DFT results

Q: What does DFT (r2SCAN) give for W2GeSi3 (Pm, no. 6) (uniaxial strain ε = +3% along [001])?
A: The cell parameter a is 4.541 Å, the lattice parameter b is 4.569 Å, the c-axis lattice parameter is 8.172 Å, the mass per unit volume is 10.28 g/cm³, the average distance from each atom to its closest neighbor is 2.603 Å and the shortest Si–neighbor distance in the first coordination shell is 2.565 Å.

Q: What does DFT-PBE give for Ni15Sc5B (P4/mmm, no. 123)?
A: The cell parameter a is 3.792 Å and the c-axis lattice parameter is 18.21 Å.